crystal  symmetry  case  theory  remark  result
HfZrO4  P-1  Si on Hf's site, an ordered alloy  r²SCAN  -  no. of unpaired e⁻ (charge +4) 0.0; no. of unpaired e⁻ (charge +3) 1; no. of unpaired e⁻ (charge +2) 0.0; no. of unpaired e⁻ (charge 0) 0.0; no. of unpaired e⁻ (charge -1) 1; no. of unpaired e⁻ (charge -2) 0.0
gaseous SnMe3(CH2tBu)  -  name: trimethyl(neopentyl)tin  ωB97M-V//ωB97X-D3(BJ)  -  C 2p contribution to the orbital from which the electron is removed in vertical ionisation 70 %; Sn 5p contribution to the orbital from which the electron is removed in vertical ionisation 17 %; H 1s contribution to the orbital from which the electron is removed in vertical ionisation 8 %; RMS radius of the orbital vacated by vertical ionization 2.1 angstrom
Pca21-phase HfO2 with Zr on 50% of cation sites, the Zr dopants taking adjacent cation planes normal to the polar phase's c axis in succession  -  unstrained Hf16Zr16O64 supercell  HSE  -  mean static dielectric constant at fixed strain 22.6; ε_aa(0) at fixed strain, a being the long axis 19.7; κ along b (static, fixed strain) 24.6; κ along the polar axis c (static, fixed strain) 23.6
helium–barium neutral-atom pair in isolation  -  b = 0 trajectory on the lowest electronic state found, as a function of relative translational energy  scalar-relativistic MP2  not checked against measurements  r_min at 1 eV 2.105 angstrom; r_min at 3 eV 1.733 angstrom; r_min at 10 eV 1.363 angstrom; r_min at 30 eV 1.026 angstrom; r_min at 100 eV 0.720 angstrom; r_min at 300 eV 0.489 angstrom
the Σ83 (119)[1-10] symmetric tilt grain boundary in rock-salt TiC  -  -  GGA-PBEsol  not checked against measurements; a lower structure may exist  separation work 2.56 J m-2
a-In–Ga–Zn–O with cation ratio In:Ga:Zn = 5:1:6  -  In atom (with a share of the trapped electrons; neighbours O at 2.15, 2.17, 2.18, 2.22 and 2.29 Å; nearest metal In at 2.94 Å; 1.89 Å from the defect) at an O vacancy holding one H (charge -1; as H on metal; the missing O was bonded to 2 In and 2 Zn; nearest metals In at 1.6 Å, In at 1.9 Å, In at 2.5 Å, Zn at 2.5 Å and Zn at 2.8 Å)  r²SCAN  such values missed their lab check, which had only other elements; a learned potential made the glass; it may ionize in a larger cell; metals trap two of the electrons, and in HSE06 such forms are almost never as stable as charge +1; includes a lasting rearrangement of the glass  ¹¹⁵In nuclear quadrupole coupling constant (C_Q) 88 MHz; asymmetry parameter η of the electric field gradient tensor 0.67
excess Mg atom in non-crystalline GeO2  -  in the 0 charge state, mean over the most stable site of each cell  DD-PBE0 on r2SCAN geometries  not checked against measurements; a learned potential made the glass  solution energy relative to an isolated Mg atom -4.40 eV
bare Ru(0001) versus α-cristobalite SiO2(101) with 4.9 Cl per nm²  -  initial uptake of tricarbonyl(trimethylenemethane)ruthenium after the inhibitor (dimethylamino)trimethylsilane (100 Pa; a layer with a one-molecule gap in each cell wherever it stays), precursor supplied at 10 Pa  transition-state theory on optB88-vdW//r2SCAN+rVV10 (no better than guessing on published processes)  r2SCAN+rVV10 missed its lab check on sticking probabilities; first steps on ideal surfaces, not a film's selectivity; this approach missed its lab check on selectivity; uptake on Ru(0001) may be too high  log10 of the uptake rate on Ru(0001) over that on chlorinated cristobalite (150 °C) 17.6; log10 of the uptake rate on Ru(0001) over that on chlorinated cristobalite (250 °C) 14.8; log10 of the uptake rate on Ru(0001) over that on chlorinated cristobalite (350 °C) 12.9
purple plague (AuAl2)  -  -  PBEsol + Boltzmann transport with electron-phonon scattering  the same calculation in r2SCAN missed its lab check  ρ_ph(295 K) 5.74 uOhm cm; electron mean free path λ at 295 K, from the ρλ product and the phonon-limited resistivity 17.6 nm
Mo(PF3)6 on Si-terminated hexagonal MoSi2(10-11)  -  -  optB88-vdW//rev-vdW-DF2  the same calculation in rev-vdW-DF2 missed its lab check on binding energies  G_ads (harmonic), 10 Pa, 200 °C 0.74 eV; G_ads (harmonic), 10 Pa, 300 °C 1.03 eV; G_ads (harmonic), 10 Pa, 400 °C 1.32 eV
gas-phase reaction Al(N(CH3)2)2(iPr-amd) → AlH(N(CH3)2)(iPr-amd) + CH3NCH2  -  iPr-amd: N,N'-diisopropylacetamidinate  optB88-vdW//PBE0-D3(BJ)  not checked against measurements  reaction enthalpy at 298 K 157.0 kJ/mol
gas-phase dissociation ZnMe(hfac) → ZnMe + hfac  -  hfac: hexafluoroacetylacetonato  PBE0-D3(BJ)//ωB97X-D3(BJ)  not checked against measurements  bond dissociation energy D_0 4.37 eV
Si(100)-(2×1), with one H on each dimer atom  -  etch step (*Si)2(*SiH)SiH + HCl(g) → (*Si)2SiHCl + *SiH2 (HCl breaking the Si-Si dimer bond; biaxially strained by +2%), 1.23 nm² cell  transition-state theory on HSE06-D3(BJ)//r2SCAN+rVV10  r2SCAN+rVV10 missed its lab check on barriers  log10 reaction rate (s⁻¹ per free site, from gas, 1 Torr, 25 °C) -18.0; log10 reaction rate (s⁻¹ per free site, from gas, 1 Torr, 250 °C) -8.9; log10 reaction rate (s⁻¹ per free site, from gas, 1 Torr, 600 °C) -3.9; log₁₀ of the surface reaction rate constant k (s⁻¹) from the adsorbed state at 25 °C -12.3; log₁₀ of the surface reaction rate constant k (s⁻¹) from the adsorbed state at 250 °C -2.4
antipolar orthorhombic ZrO2 (space group Pbca) with substitutional silicon at 3.12% of cation sites and charge-uncompensated vacancies at 1.56% of O sites  -  relaxed lattice parameters and positions (zero stress), one Zr31SiO63 SQS, no configurational averaging  GGA-PBEsol  not checked against measurements  theoretical band gap E_g (counting any defect levels) 1.77 eV
rutile germania  -  F_O center, [defect] = 1×10²⁰ cm⁻³, q = +1, ignoring scattering from mobile carriers  PBEsol (partly with r2SCAN force constants) + T-matrix and Boltzmann transport  the same calculation in r2SCAN missed its lab check on dopants that give free carriers  avg. phonon-defect scattering rate (ΔM only, f = 1.5 THz) 0.00032 ns⁻¹; avg. phonon-defect scattering rate (ΔM only, f = 2 THz) 0.00099 ns⁻¹; avg. phonon-defect scattering rate (ΔM only, f = 3 THz) 0.0047 ns⁻¹; avg. phonon-defect scattering rate (ΔM only, f = 4 THz) 0.013 ns⁻¹; avg. phonon-defect scattering rate (ΔM only, f = 6 THz) 0.30 ns⁻¹; avg. phonon-defect scattering rate (ΔM only, f = 8 THz) 3.9 ns⁻¹
splitting of chemisorbed CH3NHCH2CH2N(CH3)CH3 into adsorbed CH3N(CH3)CH2CH2NCH3 and a hydrogen adatom on Si-terminated CoSi2(111)  -  -  harmonic transition-state theory on RPBE//rev-vdW-DF2  -  base-10 logarithm of the forward reaction rate constant in s⁻¹ at 200 °C 7.0; base-10 logarithm of the forward reaction rate constant in s⁻¹ at 300 °C 8.1; base-10 logarithm of the forward reaction rate constant in s⁻¹ at 400 °C 8.9; base-10 logarithm of the per-site reverse rate constant in s⁻¹ at 300 °C and unit coverages 6.7; log10 of the reactive sticking coefficient at 300 °C -11.4
silicon carbide (SiC)  P63mc  interstitial H at the (4,1) stacking fault on the (0001) plane, polytype 4H, Zhdanov numbers along the outward normal of the Si face, net charge +1  PBEsol on rescaled r2SCAN geometries (VASP)  not checked against measurements; uncertain by about 0.005 eV from the potential step across the fault  ΔE_seg (most stable site in or adjacent to the polar fault vs. the side where the guest is lower in energy, < 0 if bound) 0.015 eV
Sn4Li5Na2  R-3m  structure optimized with r2SCAN  r2SCAN + Boltzmann transport with a constant mean free path  this method missed its lab check; so anisotropic that a polycrystal's value can lie far from the mean; numerically unsure, as it hardly conducts in one direction  ordinary R_H (B ∥ a, B → 0, 295 K) -0.766 ×10⁻¹⁰ m³/C; low-field ordinary Hall coeff. (295 K, B ∥ c, n-type negative) -5.25 ×10⁻¹⁰ m³/C; ordinary ⟨R_H⟩ (295 K, B → 0, orientation average) -2.26 ×10⁻¹⁰ m³/C
monoclinic ZrO2(-111) with a bridging hydroxyl coverage of 4.5 OH/nm²  -  reaction O-Zr(NMe2)3* + O3 → O-Zr(NMe2)2(NMeCH2-OOOH)* (oxidant's insertion; following O-H* + Zr(NMe2)4 → O-Zr(NMe2)3* + HNMe2; the grafted Zr is bonded to two O of the surface), surface cell area 1.33 nm²  r2SCAN+rVV10  -  transition-state Bader charge of the reacting C atom 0.37 e; transition-state Bader charge of the reacting H atom 0.33 e
clean (101) facet of anatase-phase TiO2  -  ordered monolayer of the thiol C11H24OS (R-SH → RS* + H*, R = 11-hydroxyundecyl, H* on a surface anion), grafting density 5.17 molecules/nm², 2 per simulation cell  rev-vdW-DF2  this kind of calculation missed its lab check; such tilts were far too large; protons moved, so the layer isn't quite the equation's product  mean polar angle of the tail axes w.r.t. the surface normal 32 deg
chlorinated m-HfO2(-111) with 9.2 Cl/nm²  -  reaction HfBr3* + Cl* + HBr(g) → HfBr4* + HCl(g) at a top Hf atom (originally bonded to 4 O and 3 Cl), surface unit cell of 1.31 nm²  r2SCAN+rVV10  not checked against measurements; includes the strain of a crowded layer; may include a rearrangement of the surface  reaction energy of ligand uptake -0.03 eV
Ti(0001) slab with a single Hf-for-Ti substitution at 4.5 Å depth  -  -  rev-vdW-DF2  magnetic, but relaxed without spin  Hf height above the topmost atoms of the clean surface -4.49 angstrom; Hf off-centering distance 0.03 angstrom; distance between Hf and the closest Ti atom 2.91 angstrom; q_Bader(Hf) -0.74 e; maximum atomic displacement d_max in the host 0.10 angstrom
surface reaction CH2NCH_ads → CH2NC_ads + H_ads on NiSi(010) terminated by both Ni and Si atoms (axis convention b < a < c)  -  -  harmonic transition-state theory on r2SCAN+rVV10//rev-vdW-DF2  the same calculation in rev-vdW-DF2 missed its lab check on barriers  base-10 logarithm of the forward reaction rate constant in s⁻¹ at 200 °C 1.6; base-10 logarithm of the forward reaction rate constant in s⁻¹ at 300 °C 3.7; base-10 logarithm of the forward reaction rate constant in s⁻¹ at 400 °C 5.1; base-10 logarithm of the per-site reverse rate constant in s⁻¹ at 300 °C and unit coverages 5.5
W at the symmetric tilt GB in hcp Ru with boundary plane (11-23) and tilt axis [1-100]  -  on Ru sites, solute coverage 3.63 atoms/nm²  r²SCAN  -  minimum W-Ru distance 2.64 angstrom; Bader charge of the W solute 0.86 e; segregation-induced normal expansion of the grain boundary, relative to the undecorated boundary 0.04 angstrom